Crystal, Case, Functional, Remark, Difference in conduction band edge energy between spin channels (minority minus majority) [eV]
"Zn2SnO4 (P4122) with Ti replacing 12.5% of the Zn atoms, i.e. 3.1×10²¹ Ti atoms per cm³", "ordered array of neutral impurities, 6 nearest-neighbor O, pure host's r2SCAN lattice, spin-orbit coupling neglected", HSE06 on r²SCAN geometries, "not checked against measurements; unreliable, as the coarse k-mesh may polarize the carriers falsely", -0.002